Computed values

| Crystal | Space group | System | Theory | Remark | Result | lab value |
|---|---|---|---|---|---|---|
| orthorhombic ReVMo2S8 | Imm2 | -1.2% biaxial strain parallel to (010) | rev-vdW-DF2 | - | hole mass (harmonic mean over directions) 0.981 m_e; energy relative to the unstrained cell 4.568 meV/atom; mean in-plane stress, positive in tension -3.394 GPa | - |
| tetragonal germanium dioxide | I4_1/amd | - | DD-r²SCANH | - | computed band gap 6.0 eV | GeO2 (rutile, P42/mnm): band gap = 4.68 eV |
| In3Ga2P5 | C2 | - | SevenNet-l3i5 (machine-learned potential) | - | formation energy -0.3 eV/atom | - |
| V3PdN | Pm-3m | - | PBEsol+DMFT | - | largest lasting moment of a d shell in the paramagnet 0.420 μB; largest instantaneous moment of a d shell 1.919 μB; mass enhancement of the quasiparticles 1.565 | - |
| B11 TiAu | P4/nmm | +3% biaxial strain in the (110) plane, other dimensions held | r2SCAN meta-GGA | - | density of states within about 0.2 eV of the Fermi level 0.534 states/eV per atom; mean Fermi velocity 4.053 10⁵ m/s; energy relative to the unstrained cell 30.66 meV/atom; mean in-plane stress, positive in tension 9.292 GPa | - |
| monoclinic V2ZrHfC2N2 | C2/m | - | DFT (PBEsol) | doubtful | density of states within about 0.4 eV of the Fermi level 0.527 states/eV per atom; spin polarisation near the Fermi level -0.31 %; largest spin moment on one atom 0.862 μB | - |
| Pb2Zn3Se3Te2 | R3m | at 1 GPa | r2SCAN meta-GGA | - | computed band gap 0.7 eV | - |
| orthorhombic iron distannide | Fddd | - | LDA+SOC | - | net magnetic moment 0.6 μB/atom | - |
| orthorhombic Ti2CaBaO6 | Amm2 | - | mBJ | - | hole mass (harmonic mean over directions) 1.528 m_e | - |
| orthorhombic PdFeB2 | Imma | non-spin-polarized | DFT (PBEsol) | - | density of states within about 0.4 eV of the Fermi level 0.681 states/eV per atom; energy relative to the ferromagnetic start 34.90 meV per Fe atom | - |
| kesterite ZnAg2SiS4 | - | - | HSE06 hybrid DFT | - | computed smallest direct gap 2.995 eV | ZnAg2SiS4 (Pc): optical gap = 3.28 eV |
| cubic Ni7Si | Fm-3m | - | PBEsol+DMFT | - | computed band gap 0.0 eV | - |